Simulation summary

Crystal, Symmetry, System, Theory, Remark, Result
gas-phase reaction MoO2Cl2(SMe2) → MoO2Cl2 + Me2S, -, -, a collision-limit estimate on CCSD(T)//PBE0-D3(BJ), not checked against measurements, log10 of the upper-bound first-order rate constant (s⁻¹) in the high-pressure limit at 200 °C 11.9; log10 of the upper-bound first-order rate constant (s⁻¹) in the high-pressure limit at 300 °C 13.0
ScAl, "Pm-3m, no. 221", Sc vacancy defect (Vac_Sc), RPBE, the same calculation in r2SCAN missed its lab check on diffusion in compounds, effective defect formation energy in the stoichiometric compound at 300 °C 0.63 eV
"SiOCH model surface of methylated a-SiO2 (2.8 Si-CH3/nm², 1.4 OH/nm²)", -, "iodoethane adsorbed, 1.45 nm² supercell", transition-state theory on rev-vdW-DF2//r2SCAN+rVV10, not checked against measurements; one patch of a glass that a learned potential made; the slab may have a lower form, "Arrhenius activation energy Ea,des for desorption of the intact molecule, T = 250 °C 0.41 eV; log10 k_des (k_des in s⁻¹) for desorption of the intact molecule at 150 °C 11.6; log10 k_des (k_des in s⁻¹) for desorption of the intact molecule at 250 °C 12.5"
elemental silicon, "Fd-3m, no. 227", "ordered substitutional alloy with Ge occupying 1/8 of the Si sites, cell formula Si7Ge, SG P-43m, charge 0, shear plane (111), shear direction [11-2], other σij = 0", DFT (r2SCAN), -, relative volume change at 1.4% shear strain 0.0 %; relative volume change at 3.5% shear strain 0.0 %; relative volume change at 7% shear strain -0.1 %; relative volume change at 10.5% shear strain -0.2 %; relative volume change at 14% shear strain -0.5 %; relative volume change at 17.5% shear strain -0.9 %
gaseous NClBr2, -, name: dibromochloroamine, binary-encounter-Bethe (BEB) theory on Hartree-Fock orbitals with an ωB97M-V threshold, not checked against measurements, total ionization cross section at an incident electron energy of 70 eV 12.3 Å²; total ionization cross section at an incident electron energy of 100 eV 11.8 Å²; total ionization cross section at an incident electron energy of 200 eV 9.08 Å²; total ionization cross section at an incident electron energy of 500 eV 5.20 Å²; total ionization cross section at an incident electron energy of 1000 eV 3.12 Å²
the gas-phase dissociative ionization e⁻ + SnCl2(OtBu) → SnCl(OtBu)⁺ + Cl + 2 e⁻, -, -, PBE0-D3(BJ)//ωB97X-D3(BJ), not checked against measurements, "Eth (thermochemical, 0 K) 10.71 eV"
CaRh2Ge2, I4/mmm, -, PBEsol + Boltzmann transport, the same calculation in r2SCAN missed its lab check, "a-axis electron mean free path at 295 K, ρλ/ρph 12.4 nm; electron mean free path λ along c at 295 K, from the ρλ product and the phonon-limited resistivity 15.4 nm; current-weighted electron mean free path along the a axis at 295 K 13.5 nm; current-weighted electron mean free path along the c axis at 295 K 15.8 nm"
IGZO, "R3m, no. 160", "Ta substitutional on In (Ta_In), ordered structure, charge state +2, phonon-carrier scattering neglected, defect concentration 1×10²⁰ cm⁻³, directionally averaged", r2SCAN + T-matrix and Boltzmann transport, "this method missed its lab check on dopants that give free carriers; the real, disordered material conducts heat much less well", κ_lat at 300 K with the defects modeled as pure mass disorder 23.0 W/(m·K)
solid Al2(dmae)2(Me)4, -, "molecular crystal, space group Pccn, 4 formula units per primitive cell, hypothetical packing copied from the In analogue", r2SCAN+rVV10//rev-vdW-DF2, the same calculation in rev-vdW-DF2 missed its lab check on differences between like compounds; melting and decomposition are ignored, common logarithm of the equilibrium vapor pressure in Pa at 25 °C -4.0; common logarithm of the equilibrium vapor pressure in Pa at 75 °C -0.9; common logarithm of the equilibrium vapor pressure in Pa at 125 °C 1.4; common logarithm of the equilibrium vapor pressure in Pa at 175 °C 3.1; temperature at which the vapour pressure of the solid reaches 1 Torr 418 K
pair of neutral P and Rh atoms in vacuum, -, "lowest-lying state found, measured from the free-atom dissociation limit", scalar-relativistic MP2, not checked against measurements, energy relative to the separated atoms at R = 0.2 Å 11999.6 eV; energy relative to the separated atoms at R = 0.25 Å 7356.4 eV; energy relative to the separated atoms at R = 0.3 Å 4852.1 eV; energy relative to the separated atoms at R = 0.35 Å 3381.8 eV; energy relative to the separated atoms at R = 0.4 Å 2386.7 eV; energy relative to the separated atoms at R = 0.45 Å 1702.8 eV
CH3CH2CH3 adsorbed on Al/Sc-terminated Al3Sc(111), -, -, r2SCAN+rVV10//rev-vdW-DF2, the same calculation in rev-vdW-DF2 missed its lab check, E_ads (negative if bound) -0.40 eV; ΔEf [CH4(g)/H2(g) reference] 1.11 eV
bare TiN(100) surface, -, "reaction Ru(dmbd)(CO)3 → Ru(dmbd)(CO)2* + CO* (Ru(dmbd)(CO)3 = tricarbonyl(2,3-dimethylbutadiene)ruthenium) at a full inhibitor layer of acetylacetone (enol) (bound by Hacac → C5H7O2* + ½ H2; 3.4 per nm²), less one molecule per cell,, 1.78 nm² supercell", rev-vdW-DF2//r2SCAN+rVV10, not checked against measurements, "ETS relative to the separated reactants 1.13 eV; change in transition-state energy on inhibition, inhibited minus uninhibited, most favourable site on each surface 1.70 eV; ΔEr for forming the adsorbed products from the non-interacting reactants -0.01 eV"
"Mo(110), with half a layer of O in threefold hollows (2×1)", -, "O atom (bonded to C, and to 2 Mo of the surface) of intact adsorbed CoCp(CO)2, coverage 0.89 per nm²", r2SCAN+rVV10, -, length of the O–C bond 1.31 Å; length of the shortest bond from oxygen to surface molybdenum 2.15 Å; longest O–Mo bond length to the surface 2.28 Å; height above the topmost non-hydrogen atom of the adsorbate-free surface 0.6 Å
CH3CHCH2 on Ru(0001), -, -, rev-vdW-DF2, -, adsorption-induced change in zero-point energy -0.04 eV; net adsorbate charge (Bader partitioning of the electron density) -0.27 e; work function change upon adsorption at one adsorbate per 1.02 nm² -0.68 eV; highest harmonic vibrational frequency of the adsorbate 3010 cm^-1
"uncovered Co(0001) compared with a SiOCH surrogate, methylated amorphous SiO2 carrying 2.8 Si-bound CH3 and 1.4 OH per nm²", -, "initial uptake of bis(ethylcyclopentadienyl)ruthenium after the inhibitor ethanol (100 Pa; a full layer wherever it stays), at 10 Pa precursor", transition-state theory on rev-vdW-DF2//r2SCAN+rVV10 (no better than guessing on published processes), "this method missed its lab check on sticking probabilities; first steps on ideal surfaces, not a film's selectivity; one patch of a glass that a learned potential made; the slab may have a lower form; this approach missed its lab check on selectivity; uptake on Co(0001) is rough; uptake on SiOCH is rough", log10 of the relative uptake rate on Co(0001) versus SiOCH at 250 °C -8.4; log10 of the relative uptake rate on Co(0001) versus SiOCH at 350 °C -7.8
the gas-phase dissociative electron attachment e⁻ + NbFCl → NbF + Cl⁻, -, -, r2SCAN-D4//ωB97X-D3(BJ), not checked against measurements, "Eth (thermochemical, 0 K) 1.52 eV"
Pca21-phase ZrO2 doped with 3.12% Gd and 3.12% Sc (cation-site basis) and containing 1.56% compensating O vacancies (O-site basis), -, "fully relaxed (zero stress), one Zr30GdScO63 SQS realization, single ferroelectric domain, Voigt axes 1 ∥ long lattice vector and 3 ∥ P counted from fluorite", hybrid DFT (HSE06), not checked against measurements, stiffness tensor element c44 83 GPa; stiffness tensor element c55 73 GPa; stiffness tensor element c66 109 GPa
a free-standing (-101) film of 8 cation layers cut from monoclinic (P21/c) HfO2, -, "at +1.5% biaxial strain, bare", HSE06 on r2SCAN+rVV10 geometries, this method missed its lab check; the k-mesh can miss a band edge, "IP (bulk VBM, average of both sides) 7.30 eV"
M-phase (P21/c) ZrO2 (010) film with 6 layers of metal ions and vacuum on both sides, -, 2 H2O adsorbed on each surface per 27 Å² cell, r2SCAN+rVV10, not checked against measurements; sensitive to the arrangement of H, percent change in the distance between cation planes 1 and 2 with respect to the bulk (counting from the side with the higher vacuum level) 0.3 %; percent change in the distance between cation planes 2 and 3 with respect to the bulk (counting from the side with the higher vacuum level) 0.2 %; percent change in the distance between cation planes 3 and 4 with respect to the bulk (counting from the side with the higher vacuum level) 0.0 %; percent change in the distance between cation planes 4 and 5 with respect to the bulk (counting from the side with the higher vacuum level) 0.1 %; percent change in the distance between cation planes 5 and 6 with respect to the bulk (counting from the side with the higher vacuum level) 0.6 %
amorphous In-Zn-O with In:Zn = 5:1, -, "O atom (bonded to 4 In; to 3 In without the defect; 2.73 Å from the defect) at an O vacancy (charge 0; the missing O was bonded to 4 In; nearest metals In at 1.8 Å, In at 2.0 Å, In at 2.8 Å, In at 2.8 Å and In at 3.7 Å)", HSE06 on r2SCAN geometries, "such values missed their lab check; a learned potential made the glass; the structure isn't a minimum in HSE06; it may ionize in a larger cell; includes a lasting rearrangement of the glass; the sign means little, as η is near 1", oxygen-17 quadrupolar coupling C_Q 4.36 MHz
"NH2/NH-terminated a-Si3N4 (4.3 NH2 nm⁻², 4.3 NH nm⁻²)", -, "surface Si atom (bonded to 3 N, and to N of the adsorbate; 1.3 Å below the adsorbate-free surface's top heavy atom) beside intact adsorbed Mo(NMe2)4, adsorbed at an areal density of 0.86/nm²", PBEsol ΔSCF on r2SCAN+rVV10 geometries, "its lab check passed, but had no case like this; one small patch, and a learned potential made the glass; the surface is metastable, as it has a lower form; partly dissociated, with a bond stretched by over 18%; a bond of the surface opens", "EB(Si 2p3/2) (adsorbate-free surface E_vac = 0, calibrated to one experimental line) 105.81 eV; Si 2p3/2 binding energy shift relative to the substrate peak 0.70 eV"
an isolated pair of neutral Al and Bi atoms, -, "lowest electronic state found, relative to the separate atoms", scalar-relativistic ωB97M-V, not checked against measurements, energy relative to the separated atoms at R = 0.25 Å 10113.4 eV; energy relative to the separated atoms at R = 0.3 Å 6511.8 eV; energy relative to the separated atoms at R = 0.35 Å 4409.9 eV; energy relative to the separated atoms at R = 0.4 Å 3090.9 eV; energy relative to the separated atoms at R = 0.45 Å 2213.2 eV; energy relative to the separated atoms at R = 0.5 Å 1616.0 eV
Cl substituting for Si at the coincidence interface of Pnma NiSi(010) with two sheets of graphene, -, "area per solute 1.13 nm², commensurate at 4:21 surface cells, twist angle of 12.6°, in-plane strains of 2.4% and 1% in the graphene", r2SCAN+rVV10, "not checked against measurements; an idealized interface, with no sites tried inside the graphene; the solute relaxes over 1 Å off that site", "ΔE_seg for the lowest-energy segregation site, bulk NiSi substitutional reference (negative = attractive) -3.60 eV"
amorphous In-Ga-Zn-O (In:Ga:Zn = 3:1:1), -, "Zn atom (neighbours O at 1.99, 1.99 and 2.00 Å; H at 1.78 Å; nearest metal In at 3.10 Å; 1.78 Å from the defect) at an O vacancy holding one H (charge +1; as H on metal; the missing O was bonded to 1 In and 3 Zn; nearest metals In at 2.0 Å, Zn at 2.1 Å, Zn at 2.2 Å, Zn at 2.7 Å and Zn at 3.2 Å)", LAK on r2SCAN geometries, such values missed their lab check; a learned potential made the glass, ⁶⁷Zn NQCC (C_Q) 21.7 MHz; quadrupole asymmetry parameter η 0.57
amorphous Al2O3 with 7.2 OH per nm², -, "reaction InCp → In* + C5H5* (InCp = (cyclopentadienyl)indium), 1.11 nm² cell", rev-vdW-DF2//r2SCAN+rVV10, not checked against measurements; one patch of a glass that a learned potential made; other bonds change too; the slab has a lower form, ΔEr for forming the adsorbed products from the non-interacting reactants 0.11 eV
rhodium monosilicide, "Pnma, no. 62", "(201) slab, outer planes as cut: Rh/Rh/Si/Si at depths of 0.0/0.2/0.3/1.2 Å, axes: 5.6 × 3.1 × 6.4 Å", r2SCAN+rVV10//rev-vdW-DF2, not checked against measurements, E_vac − EF 4.4 eV
interstitial H near the a-Al2O3/a-SiO2 interface, -, "on the a-Al2O3 side, 4.9 Å from interface 2, bonds: 1 O at charge +1, 2 Al at charge -1, Fermi level at the valence band maximum of a-Al2O3, chemical potential from H2 molecules", DFT (r2SCAN), "one site in one model; the H stays a proton, with its electrons on the stack's own atoms; not checked against measurements", "formation energy, charge state 0 2.15 eV"
polar orthorhombic (Pca21) Hf0.5Zr0.5O2 with In on 3.12% of the cation sites and Ta on 3.12% of the cation sites, -, "fully relaxed, single Hf15Zr15InTaO64 SQS", DFT (r2SCAN), not checked against measurements, lattice constant a 5.267 Å; unit-cell edge b 5.048 Å; cell parameter c 5.079 Å
third transition state in the aqueous cleavage of the Si-Sn bond of SiF3-SnH3 (a cluster model of SiGeSn) by F⁻, -, "3 further explicit waters, etchant at 1 mol/L, associative path; at this point: Si-Sn breaks", ωB97M-V/SMD//B3LYP-D4, -, Si-Sn WBO (bond to leaving group) 0.25; IAO charge on the central Si atom 1.98 e; IAO atomic charge on the departing Sn atom -0.09 e
gaseous SbH2(iPr), -, name: dihydrido(isopropyl)antimony, CCSD(T)//ωB97X-D3(BJ), not checked against measurements; the ion is at best metastable, adiabatic electron affinity (AEA) -0.62 eV; VDE (anion) 0.44 eV
amorphous In-Ga-Zn-O (In:Ga:Zn = 2:1:2), -, "Zn atom (neighbours O at 1.93, 1.94 and 2.11 Å; nearest metal In at 3.00 Å; 1.89 Å from the defect) at an O vacancy (charge +1; the missing O was bonded to 2 In, 1 Ga and 1 Zn; nearest metals Ga at 1.8 Å, Zn at 1.9 Å, In at 2.7 Å, In at 2.7 Å and Zn at 3.3 Å)", LAK on r2SCAN geometries, not checked against measurements; a learned potential made the glass; the isotropic part lacks core polarization; this form is never the stable one in HSE06, A_iso(⁶⁷Zn) 209 MHz; principal value of A(⁶⁷Zn) with the smallest magnitude 199 MHz; intermediate-magnitude principal component of the zinc-67 hyperfine interaction 200 MHz; principal ⁶⁷Zn hyperfine coupling constant of largest magnitude 226 MHz
"acetic acid adsorbed on hydroxylated bixbyite Y2O3(111), with 3.1 bridging OH per nm²", -, "intact molecule, surface coverage 0.52 nm^-2", ωB97M-V//r2SCAN+rVV10, "not checked against measurements; at best metastable, as a reacted form is lower in r2SCAN+rVV10", adsorption energy E_ads (negative = exothermic) -1.53 eV